We ran r²SCAN with HSE06 band edges on IrSi on Ga2AsP(001) (remark: this method failed a lab check: a barrier's change between two contacts on one III–V crystal; this method failed a lab check: a barrier's change between two nitrides or other such compounds on Si or Ge) and found that its n-SBH is 1.19 eV and its p-SBH is 0.62 eV. We ran r²SCAN+rVV10 with HSE06 band edges on AgMg(110) on top of layered boron nitride-structured boron nitride (0001) and found that its n-SBH is 2.82 eV. We ran r²SCAN+rVV10 with HSE06 band edges on tantalum(110) on top of K-ended potassium magnesium fluoride (001) and found that its n-SBH is 2.76 eV. We ran HSE06 on N substituting for Si at the NiSi(100)/Si(111) interface (areal density 1.3 × 10¹⁴ cm⁻²) (remark: another sort of site lies lower; an idealized interface; the same calculation in r2SCAN failed its lab check) and found that its electron injection barrier at the contact is 0.42 eV and its SBH for holes is 0.73 eV. We ran r²SCAN+rVV10 with HSE06 band edges on Hf3Al3C5(0001)/tellurium dioxide (101) (remark: this method failed a lab check: a barrier's change between two metals on one substrate) and found that its n-SBH is 0.67 eV and its p-SBH is 3.46 eV. We ran r²SCAN+rVV10 with HSE06 band edges on the ruthenium aluminide (110)/1L-MoSSe (S side down) junction (remark: this method failed a lab check: a barrier's change between two contacts, against spectra) and found that its n-SBH is 0.662 eV and its p-SBH is 1.285 eV. When the zinc oxide (0001)/iridium monosilicide interface is calculated with r²SCAN with HSE06 band edges (remark: this method failed its lab check), the n-SBH is 0.44 eV and the p-SBH is 2.06 eV. We ran r²SCAN+rVV10 with HSE06 band edges on α-W(100)/Ba4As2O(001) (remark: this method failed a lab check: a barrier's change between two metals on one substrate) and found that its n-SBH is -0.04 eV and its p-SBH is 1.18 eV. We ran r²SCAN with hybrid band edges on amorphous Ti0.8Ta0.2O2.1 on InSb (remark: a learned potential made the glass; this method failed its lab check) and found that its ΔEc (insulator relative to the semiconductor) is 1.796 eV and its ΔEv (hole barrier) is 3.053 eV. When the 6H-SiC(000-1)/HfMo2 interface is calculated with r²SCAN with HSE06 band edges (remark: this method failed its lab check), the n-SBH is 1.37 eV and the p-SBH is 1.54 eV. We ran r²SCAN+rVV10 with HSE06 band edges on nickel(111) on top of calcium molybdate (001) and found that its n-SBH is 0.68 eV. We ran r²SCAN with HSE06 band edges on CoSi2 on β-Ga2O3(001) (remark: this method failed its lab check) and found that its n-SBH is 0.29 eV and its p-SBH is 3.90 eV. When thallium(0001) on top of zirconium silicate (100) is calculated with r²SCAN+rVV10 with HSE06 band edges, the n-SBH is 1.57 eV. We ran r²SCAN with HSE06 band edges on the gallium phosphide (001)/Lu3Si5 interface (remark: this method failed a lab check: a barrier's change between two contacts on one III–V crystal; this method failed a lab check: a barrier's change between two nitrides or other such compounds on Si or Ge) and found that its n-SBH is 0.80 eV and its p-SBH is 1.44 eV. When the aluminum nitride (000-1)/trinickel boride interface is calculated with r²SCAN with HSE06 band edges (remark: this method failed its lab check), the n-SBH is 2.48 eV and the p-SBH is 3.13 eV. When the 1T-TaSe2/1L-PtTe2 junction is calculated with r²SCAN+rVV10 with HSE06 band edges (remark: this method failed a lab check: a barrier's change between two contacts, against spectra), the n-SBH is 0.754 eV and the p-SBH is -0.103 eV. We ran r²SCAN with HSE06 band edges on the aluminum nitride (0001)/Pt2Sn3 interface (remark: this method failed its lab check) and found that its n-SBH is 2.69 eV and its p-SBH is 2.92 eV. When the gallium nitride (10-10)/Re2P interface is calculated with r²SCAN with HSE06 band edges (remark: this method failed its lab check), the n-SBH is 0.53 eV and the p-SBH is 2.62 eV. When ruthenium aluminide (110)/Ba2NF(10-14) is calculated with r²SCAN+rVV10 with HSE06 band edges (remark: this method failed a lab check: a barrier's change between two metals on one substrate), the n-SBH is 0.18 eV and the p-SBH is 1.66 eV. We ran r²SCAN+rVV10 with HSE06 band edges on the bismuth(01-12)/1L-α-In2Se3 (octahedral indium down) junction (remark: this method failed a lab check: a barrier's change between two contacts, against spectra) and found that its n-SBH is -0.424 eV and its p-SBH is 1.961 eV. When V3Ge(111)/Ba2NF(0001) is calculated with r²SCAN+rVV10 with HSE06 band edges (remark: this method failed a lab check: a barrier's change between two metals on one substrate), the n-SBH is 1.08 eV and the p-SBH is 0.76 eV. We ran r²SCAN+rVV10 with HSE06 band edges on ScPd3(111)/lithium cobalt oxide (0001) (remark: this method failed a lab check: a barrier's change between two metals on one substrate) and found that its n-SBH is 1.47 eV and its p-SBH is 2.78 eV. We ran r²SCAN with HSE06 band edges on the InGaAs2(110)/barium interface (remark: this method failed a lab check: a barrier's change between two contacts on one III–V crystal; this method failed a lab check: a barrier's change between two nitrides or other such compounds on Si or Ge) and found that its n-SBH is -0.26 eV and its p-SBH is 0.78 eV. When LaPt2(110)/calcium fluoride (110) is calculated with r²SCAN+rVV10 with HSE06 band edges (remark: this method failed a lab check: a barrier's change between two metals on one substrate), the n-SBH is 2.82 eV and the p-SBH is 6.67 eV.